DFT results

Ca$_{3}$Fe$_{3}$O$_{14}$SbSi$_{2}$ (P321), neutral vacant Si site, 46-atom host supercell
functional: DFT (PBEsol)
remark: not the ground state; doubtful
M$_{tot}$ per cell: 26 μB
highest spin moment of any atom: 3.700 μB

Au$_{3}$In$_{2}$Pd$_{4}$ (C2/m), neutral vacant Au site (next to 3 Au, 3 In and 6 Pd), 36 atoms per supercell, pure elements as reference
functional: hybrid DFT (HSE06)
remark: doubtful: it includes the strain energy of another functional's geometry
formation energy: 0.9 eV

AlRh$_{3}$(100) surface (I4/mmm), film thickness 3.8 Å
functional: PET-MAD-S 1.6 (machine-learned potential)
E$_{surf}$: 2.4 J/m^2

CdMg$_{2}$O$_{5}$Zn$_{2}$ (I$\bar{4}$m2), La dopant on a Mg site, 1 of 10 replaced
functional: BEEF-vdW
remark: doubtful: it includes the strain energy of another functional's geometry
substitutional energy: -0.8 eV

Fe$_{5}$Ga(100) surface (C2/m), film thickness 3.4 Å
functional: DFT (PBEsol)
E$_{surf}$: 2.8 J/m^2

Ga$_{3}$MgY$_{4}$ (P4/mmm), Zn dopant on a Mg site, 1 of 4 replaced
functional: DFT (LDA)
remark: doubtful: it includes the strain energy of another functional's geometry
substitutional energy: -0.7 eV

AgCa$_{2}$ (I4/mcm)
functional: DFT (LDA)
remark: doubtful: it includes the strain energy of another functional's geometry
formation enthalpy: -0.2 eV atom⁻¹

MoOsTa$_{2}$ (Fm$\bar{3}$m)
functional: PBEsol+DMFT
largest paramagnetic-state d-shell local moment at long times: 0.000 μB
largest instantaneous d-shell magnetic moment: 1.658 μB
quasiparticle mass enhancement factor m*/m$_{b}$: 1.027

Ni$_{4}$Pt (I4/m)
functional: SOGGA11
DOS within ~0.4 eV of E$_{F}$: 1.603 states/eV per atom
spin polarization ratio near the Fermi energy: -50.06 %
highest spin moment of any atom: 0.640 μB

O$_{4}$PdSr$_{2}$(010) surface (Pbam), film thickness 4.9 Å
functional: HISS+SOC
calculated smallest valence-to-conduction band gap at the same k-point: 2.959 eV

Pb$_{5}$S$_{3}$Se$_{3}$Sn (P3m1)
functional: hybrid DFT (HSE06)
calculated width of the largest electronic gap close to E$_{F}$: 0.626 eV
calculated energy of the lowest unoccupied state relative to the highest occupied state: 0.626 eV

delta-strontium metasilicate, Y dopant on a Sr site (site 3 of 3), 1 of 6 replaced
functional: r2SCAN+rVV10
M$_{tot}$ per cell: 0.990 μB
highest spin moment of any atom: 0.150 μB

Zr4NiGa (P4/mcc)
functional: DFT (PBEsol)
DOS within ~0.4 eV of E$_{F}$: 1.226 states/eV per atom
second-order elastic constant C$_{11}$: 171.7 GPa
second-order elastic constant C$_{12}$: 107.7 GPa
second-order elastic constant C$_{13}$: 93.47 GPa
second-order elastic constant C$_{33}$: 154.5 GPa
second-order elastic constant C$_{44}$: 22.59 GPa

CoGaGe (Pnma), Al dopant on a Co site, 1 of 8 replaced
functional: hybrid DFT (HSE06)
DOS within ~0.4 eV of E$_{F}$: 0.317 states/eV per atom

Ge$_{7}$SiZr$_{4}$ (Cm)
functional: DFT (r2SCAN)
average distance from Si to its 8 nearest neighbors: 2.766 Å
average distance from Ge to its 8 nearest neighbors: 2.797 Å

Au$_{2}$Pd$_{3}$Sr (P6/mmm)
functional: DFT (PBEsol)
DOS within ~0.4 eV of E$_{F}$: 0.591 states/eV per atom

ZrMo2VS8 (Pmm2), Te substituting for S (next to 2 Mo and 1 V), 1 in 16
functional: optB88-vdW
remark: doubtful: it includes the strain energy of another functional's geometry
substitutional energy: 1.1 eV

InSbTe2 (R-3m), (10-10) surface, 3.8 Å film
functional: WC
workfunction: 4.6 eV

AlCo$_{2}$SbTa$_{2}$(110) surface (I$\bar{4}$2d), film thickness 8.2 Å
functional: optPBE-vdW
workfunction: 4.5 eV

Ni3Bi2Se2 (I213), neutral Se vacancy, 28-atom cell, from the pure elements
functional: DFT (r2SCAN)
formation energy: 2.1 eV

Fe4Ni3 (P-1), neutral Ni vacancy (site 2 of 3), 28-atom cell
functional: hybrid DFT (HSE06)
remark: doubtful: the cells may be in different spin or electronic states, so their differences needn't come from the stated change
DOS within ~0.4 eV of E$_{F}$: 0.340 states/eV per atom
spin polarization ratio near the Fermi energy: -39.60 %
M$_{tot}$ per cell: 56.32 μB
highest spin moment of any atom: 3.268 μB

CrMoW(11$\bar{2}$0) surface (P3m1), film thickness 8.6 Å
functional: DFT (PBEsol)
calculated E$_{g}$: 0.0 eV

CsRbHOCl (Cm), (010) surface, 10.8 Å film
functional: N12
remark: doubtful: it includes the strain energy of another functional's geometry
E$_{surf}$: 0.3 J/m^2

CaZnSi (P63/mmc), Sn substituting for Si, 12.5% Sn
functional: DFT (PBEsol)
DOS within ~0.4 eV of E$_{F}$: 0.275 states/eV per atom

β-molybdenum monoboride (Cmcm)
functional: DFT (r2SCAN)
DOS within ~0.2 eV of E$_{F}$: 0.419 states/eV per atom
⟨v$_{F}$⟩: 6.096 10⁵ m/s

CrHf$_{2}$N$_{3}$ (Immm)
functional: MACE-MPA-0 (machine-learned potential)
formation enthalpy: -1.3 eV atom⁻¹

AlCoTi$_{2}$ (I4/mmm), neutral Al-on-Co antisite defect, 32-atom host supercell
functional: DFT (r2SCAN)
remark: doubtful
average outward breathing displacement of the defect's nearest neighbours: 0.095 Å
greatest distance moved by any host atom: 0.121 Å

SSb$_{2}$SeTe (P1), neutral vacant Se site (site 1 of 3), 30 atoms per supercell, pure elements as reference
functional: MACE-MPA-0+D3(BJ) (machine-learned potential)
formation energy: 1.3 eV

C$_{2}$V$_{3}$ (Cmcm), Ti dopant on a vanadium site (4-fold site), 1 of 18 replaced
functional: DFT (r2SCAN)
DOS within ~0.4 eV of E$_{F}$: 0.462 states/eV per atom

CaCuF6 (R-3)
functional: DFT (PBEsol)
DOS within ~0.4 eV of E$_{F}$: 0.384 states/eV per atom
spin polarization ratio near the Fermi energy: 81.42 %
highest spin moment of any atom: 0.519 μB

PdNi (C2/m), (001) surface, 17.3 Å film
functional: DFT (PBEsol)
net magnetization: 0.5 μB/atom

Cu$_{5}$MgO$_{8}$ (I$\bar{4}$m2), Au dopant on a Cu site (4-fold site), 1 of 10 replaced
functional: DFT (PBEsol)
remark: not the ground state
substitutional energy: 2.2 eV